At the BEEF-vdW level, Li2MgZnN2 (No. 160) shows a volume of 10 Å^3/atom.

At the MS-B86bl level, InGaP2 (No. 12) shows a volume of 19 Å^3/atom.